Calculations on monoclinic Ni$_{2}$Pt$_{2}$Ru$_{3}$IrSi$_{8}$ (Cm) with DFT-r2SCAN yield an Ir–neighbour distance averaged over the 6 closest atoms of 2.492 angstrom and a Ru–neighbour distance averaged over the 6 closest atoms of 2.467 angstrom.